| crystal | space group | system | experimental value | theory | remark | result |
|---|---|---|---|---|---|---|
| ZnInAlO4 | Cmcm | - | - | DFT (r2SCAN) | - | strongest infrared line 618 cm-1; strongest infrared line's intensity 754 km/mol; total infrared intensity 4420 km/mol; highest polar longitudinal frequency 864 cm-1 |
| ordered GaAs0.75P0.25 | P-43m | free carriers (electrons) | - | HSE06 with spin–orbit coupling | - | Seebeck coefficient at 600 K (doping 1e+18 per cm³) -368 μV/K; Seebeck coefficient at 600 K (doping 1e+19 per cm³) -239 μV/K; Seebeck coefficient at 600 K (doping 1e+20 per cm³) -177 μV/K; Seebeck coefficient at 600 K (doping 1e+21 per cm³) -77 μV/K |
| ordered LiTa0.25Nb0.75O3 | R3 | - | - | DFT (r2SCAN) | - | highest mode slope 3.0 cm-1/GPa; highest mode Gruneisen parameter 0.41; least Gruneisen parameter of modes from 50 cm-1 0.18; bulk modulus 120 GPa |
| Tb2Cu(SO4)2(OH)4 | P21/c | - | - | DFT (r2SCAN) | - | rms displacement at 298 K (Tb, a) 0.072 Å; rms displacement at 298 K (Tb, b) 0.072 Å; rms displacement at 298 K (Tb, c) 0.070 Å; rms displacement at 298 K (Cu, a) 0.108 Å; rms displacement at 298 K (Cu, b) 0.081 Å; rms displacement at 298 K (Cu, c) 0.068 Å |
| Ti2Pt2GaSb | I-42d | at 600 kelvin | - | DFT (r2SCAN) | - | lattice thermal conductivity 7.5 W/(m K); isotopically pure lattice thermal conductivity 7.5 W/(m K); lattice thermal conductivity in 100 nm grains 4.2 W/(m K); lattice thermal diffusivity 3.4 mm²/s; isochoric heat capacity 2.17 MJ/(m³ K); heat capacity weighted anharmonic linewidth percent of frequency 1.1 |
| Ir3Sn7 | Im-3m | - | - | DFT (r2SCAN) | may be too low, without LO-TO splitting | highest phonon frequency 229 cm-1 |
| Mn3C (trimanganese carbide) | Pnma | - | linear thermal expansion coefficient 7 10⁻⁶/K | DFT (r2SCAN) | - | mean linear thermal expansion (100 K) 5.6 ppm/K; mean linear thermal expansion (200 K) 10.1 ppm/K; mean linear thermal expansion (300 K) 11.8 ppm/K; mean linear thermal expansion (400 K) 12.4 ppm/K; mean linear thermal expansion (500 K) 12.7 ppm/K; mean linear thermal expansion (700 K) 12.9 ppm/K |
| MnTi2O5 | C2/c | - | - | r2SCAN+U | - | rms displacement at 298 K (O, a) 0.079 Å; rms displacement at 298 K (O, b) 0.073 Å; rms displacement at 298 K (O, c) 0.077 Å |